DFT results

When BHCl2* dissociation to BCl2* + H* at the (321) surface of molybdenum is calculated with rev-vdW-DF2 (remark: a reactant or product has no intact minimum), the r(B···H) of the scissile bond in the transition structure is 1.84 Å, the magnitude of the TS imaginary frequency with the slab atoms held fixed is 854 cm^-1, the net QTAIM charge on the adsorbate in the transition state is -0.93 e and the E_ZPE(TS) − E_ZPE(IS) is -0.10 eV.

When the H-elimination step BH2N(C(CH3)(NCH3))(CH3)(ad) → BHN(C(CH3)(NCH3))(CH3)(ad) + H(ad) on Ru(10-15) is calculated with rev-vdW-DF2, the r(B···H) of the scissile bond in the transition structure is 1.79 Å, the magnitude of the TS imaginary frequency with the slab atoms held fixed is 612 cm^-1, the net QTAIM charge on the adsorbate in the transition state is -0.69 e and the E_ZPE(TS) − E_ZPE(IS) is -0.08 eV.